Ti3TaMo8 (space group Immm), Pb substituting for Mo (next to 9 Mo, 2 Ta and 3 Ti), 1 in 24; PBEsol; substitutional energy: 2.22 eV
LaRu2Zn2C (space group P4/mmm), B substituting for C, 1 in 4; SOGGA (remark: doubtful: it includes the strain energy of another functional's geometry); substitutional energy: -0.43 eV
Sc4SbS3 (space group P63/mmc), As substituting for Sb, 1 in 6; r2SCAN+rVV10 (remark: doubtful: it includes the strain energy of another functional's geometry); substitutional energy: -0.91 eV
YRh$_{6}$Si$_{4}$ (space group P$\bar{6}$m2), Pt$_{\mathrm{Rh}}$ defect (4-fold site), 1 in 18; PBEsol; substitutional energy: -0.11 eV